Compound & Symmetry & System & Method & Remark & Result \\
\hline
orthorhombic calcium zirconium oxide & Pnma & - & r²SCAN & without LO-TO splitting & highest phonon wavenumber at q = 0 (without LO–TO splitting) 770 cm⁻¹ \\
Ag2GaAlSe4 & I-4 & - & a fit to the RPA's screening (on r2SCAN's bands) & - & inverse screening length 1.21 Å⁻¹ \\
La₃Ag₂Zn₂Si₄ & Immm & - & r²SCAN & - & atomic volume 21.2 Å³/atom \\
Mn₂SiO₄ (manganese(II) orthosilicate) & Pnma & - & r2SCAN+U & - & phonon mean free path at 50% cumulative lattice thermal conductivity at 300 K (BTE, r2SCAN+U) 22.9 nm; four-phonon scattering fraction for heat-carrying modes at 300 K from the Boltzmann transport equation with r2SCAN+U 8.3 % \\
Mo₂Si & I4/mcm & - & r²SCAN & - & shear modulus G 129 GPa; elastic modulus 333 GPa \\
LaPd₂Ga & Pnma & - & r²SCAN & - & magnetization M 0.00 μ_B/atom \\
Ba₂CuSn₃ (111) surface & Fmmm & - & r²SCAN & - & surface energy σ 0.56 J/m² \\
hexagonal FeInO3 & P63/mmc & - & r²SCAN & - & E_f -1.76 eV atom⁻¹ \\
MnCo₂Ni₈ & C2/m & - & r2SCAN+DMFT at 600 K with a fixed double counting, paramagnetic, with an assumed rate for phonons & - & electrical resistivity at 600 K from dynamical mean-field theory 49 uOhm cm; DMFT thermopower in the paramagnetic state at 600 K 2 μV K⁻¹ \\
CsRbO2 & P-62m & - & an optimally tuned hybrid with spin-orbit coupling & - & calculated band-gap energy 5.47 eV \\
Li2Cu5Zn5 & C2/m & - & r²SCAN & - & atomic volume 12.5 Å³/atom \\
Ba3Pt2Zn2As4 & P-3m1 & - & r²SCAN & - & E_f -0.98 eV atom⁻¹ \\
LaMoO₃ & Pnma & temperature: 300 & Boltzmann equation in r2SCAN+U & without scattering by spins & mean phonon thermal conductivity κph at 300 K calculated using r2SCAN with a Hubbard U correction 5.26 W/m-K; r2SCAN+U BTE phonon thermal conductivity κph in the direction of poorest heat conduction at 300 K 5.06 W/m-K; r2SCAN+U Boltzmann-transport phonon thermal conductivity anisotropy factor (highest/lowest direction) at T = 300 K 1.07 \\
Mg₂SnSe₄ & Pnma & gap: HSE06, wavelength: 532, thickness: 500 & r2SCAN with independent particles and HSE06's gap, at 532 nm & - & n at 532 nm (for ħω < direct Eg) 2.84; birefringence Δn at 532 nm for a photon energy below the direct gap 0.220 \\
Ba₄Te₂I₃ & P3̄m1 & - & r2SCAN, from the optical spectrum & - & free-carrier plasma energy 1.92 eV \\
Co7Ir & Fm-3m & - & r²SCAN & - & crystallographic density Dx 10.92 g cm⁻³; cohesive energy 4.99 eV atom⁻¹; total DOS at the Fermi energy 0.67 per eV per atom \\
Fe₂TiIn & Fm3̄m & - & revTPSS & - & crystallographic density Dx 8.48 g cm⁻³; total DOS at the Fermi energy 0.85 per eV per atom \\
SrCu₃As₂ & C2/m & - & r²SCAN & - & coherence length ξ of the defect-free superconductor calculated with the r2SCAN functional 1707 nm; clean-limit London penetration depth (r2SCAN) 73 nm; λ⟨ω²⟩ (r2SCAN) 74 meV²; α²F-weighted log-average phonon energy from r2SCAN 9.9 meV \\
CsFeSiO4 & Pna21 & - & HSE & - & calculated smallest direct band-gap energy Eg,dir 4.66 eV \\
Dy₂ZrS₅ (103) surface & Pnma & - & r²SCAN & - & surface energy σ 0.72 J/m² \\
Fe₅Ir (112) surface & Cmmm & - & r²SCAN & - & WF 4.05 eV \\
CuMn₂O₄ (copper manganite) & P4₃32 & - & r2SCAN+U & - & E_f -1.64 eV atom⁻¹ \\
Fe₄RhSi (102) surface & P4/mmm & - & r²SCAN & - & surface energy σ 2.36 J/m² \\
YHf₃N₄ & P6₃/mmc & - & r²SCAN & - & crystallographic density Dx 11.55 g cm⁻³; signed distance to the hull of all other phases (positive above) 39 meV atom⁻¹; cohesive energy 7.20 eV atom⁻¹; total DOS at the Fermi energy 0.28 per eV per atom \\